| Formula | System | Functional | Remark | 250 °C desorption rate constant of the gaseous product, as log10(k/s⁻¹) | log10 of the reactive sticking coefficient at 250 °C |
|---|---|---|---|---|---|
| amorphous SiO2 with 4.1 OH per nm² | reaction O-H* + NiCp2 → O-Ni(C5H5)* + CpH (NiCp2 = bis(cyclopentadienyl)nickel) at a full inhibitor layer of (dimethylamino)trimethylsilane (bound by SiMe3(NMe2) + H* → SiC3H9* + C2H7N; 2.8 per nm²), less one molecule per cell,, 1.45 nm² cell, gas at 10 Pa | transition-state theory on r2SCAN+rVV10 | not checked against measurements; one patch of a glass that a learned potential made; the slab has a lower form; with estimated vibrations | 8.6 | -9.9 |